r2SCAN + dilute-defect thermodynamics gives interstitial Al (Al_i) in Al3Ni2 [P-3m1, #164] (in an interstitial hole (non-split), lowest formation energy among the sites found) (remark: not checked against measurements) an E_f^eff (300 °C, stoichiometric) of 0.59 eV, an effective formation energy at 300 °C with 0.2 at.% excess Al of 0.36 eV and an effective formation energy at 300 °C with 0.2 at.% excess Ni of 0.96 eV.
PBEsol + dilute-defect thermodynamics gives interstitial Al (Al_i) in YAl2 [Fd-3m, #227] (in an interstitial hole (non-split), lowest formation energy among the sites found) (remark: not checked against measurements) an E_f^eff (300 °C, stoichiometric) of 3.67 eV, an effective formation energy at 300 °C with 0.2 at.% excess Al of 3.10 eV and an effective formation energy at 300 °C with 0.2 at.% excess Y of 4.24 eV.
r2SCAN + dilute-defect thermodynamics predicts that an Al-on-Ru antisite defect (AlRu) in Al3Ru2 [I4/mmm, #139] (remark: not checked against measurements; uses lower magnetic states in which it wasn't relaxed) has an E_f^eff (300 °C, stoichiometric) of 1.84 eV, an effective formation energy at 300 °C with 0.2 at.% excess Al of 0.00 eV and an effective formation energy at 300 °C with 0.2 at.% excess Ru of 3.69 eV.
PBEsol + dilute-defect thermodynamics predicts that Al vacancy in Al2Ti [Cmmm] (site of multiplicity 2 and symmetry mmm, lowest such form found, with the a axis shorter than b) (remark: the same calculation in r2SCAN missed its lab check on diffusion in compounds) has an E_f^eff (300 °C, stoichiometric) of 1.77 eV, an effective formation energy at 300 °C with 0.2 at.% excess Al of 2.14 eV and an effective formation energy at 300 °C with 0.2 at.% excess Ti of 1.39 eV.
PBEsol + dilute-defect thermodynamics predicts that Rh vacancy in RhAl [Pm-3m] (remark: the same calculation in r2SCAN missed its lab check on diffusion in compounds) has an E_f^eff (300 °C, stoichiometric) of 0.93 eV, an effective formation energy at 300 °C with 0.2 at.% excess Al of 0.00 eV and an effective formation energy at 300 °C with 0.2 at.% excess Rh of 1.89 eV.
PBEsol + dilute-defect thermodynamics gives a vacant Al site (VAl) in Al3Zr4 [P6/mmm, #191] (remark: the same calculation in r2SCAN missed its lab check on diffusion in compounds) an E_f^eff (300 °C, stoichiometric) of 2.05 eV, an effective formation energy at 300 °C with 0.2 at.% excess Al of 2.86 eV and an effective formation energy at 300 °C with 0.2 at.% excess Zr of 1.24 eV.
PBEsol + dilute-defect thermodynamics gives interstitial Mo (Mo_i) in Mo3Si [Pm-3n, #223] (in an interstitial hole (non-split), lowest formation energy among the sites found) (remark: not checked against measurements) an E_f^eff (300 °C, stoichiometric) of 7.76 eV, an effective formation energy at 300 °C with 0.2 at.% excess Mo of 7.30 eV and an effective formation energy at 300 °C with 0.2 at.% excess Si of 8.21 eV.
RPBE + dilute-defect thermodynamics predicts that interstitial Au in AuAl [P21/m] (in an open site, not as a dumbbell, lowest such form found, cell with β = 92°) (remark: not checked against measurements) has an E_f^eff (300 °C, stoichiometric) of 1.64 eV, an effective formation energy at 300 °C with 0.2 at.% excess Al of 1.99 eV and an effective formation energy at 300 °C with 0.2 at.% excess Au of 1.09 eV.
r2SCAN + dilute-defect thermodynamics gives interstitial Y (Y_i) in YSi [Cmcm, #63] (in an interstitial hole (non-split), lowest formation energy among the sites found) (remark: not checked against measurements; uses lower magnetic states in which it wasn't relaxed) an E_f^eff (300 °C, stoichiometric) of 6.56 eV, an effective formation energy at 300 °C with 0.2 at.% excess Si of 7.93 eV and an effective formation energy at 300 °C with 0.2 at.% excess Y of 4.48 eV.
PBEsol + dilute-defect thermodynamics gives a Ni-on-Si antisite defect (NiSi) in NiSi [Pnma, #62] (remark: not checked against measurements) an E_f^eff (300 °C, stoichiometric) of 1.72 eV, an effective formation energy at 300 °C with 0.2 at.% excess Ni of -0.01 eV and an effective formation energy at 300 °C with 0.2 at.% excess Si of 4.16 eV.
r2SCAN + dilute-defect thermodynamics gives Si on Pd's site in PdSi [Pnma] (remark: not checked against measurements) an E_f^eff (300 °C, stoichiometric) of 1.45 eV, an effective formation energy at 300 °C with 0.2 at.% excess Pd of 3.07 eV and an effective formation energy at 300 °C with 0.2 at.% excess Si of -0.01 eV.
r2SCAN + dilute-defect thermodynamics gives interstitial Al in Re2Al [I4/mmm] (Al-Re dumbbell on Re's site, oriented about ⟨01-1⟩) (remark: not checked against measurements) an E_f^eff (300 °C, stoichiometric) of 7.59 eV, an effective formation energy at 300 °C with 0.2 at.% excess Al of 6.67 eV and an effective formation energy at 300 °C with 0.2 at.% excess Re of 8.52 eV.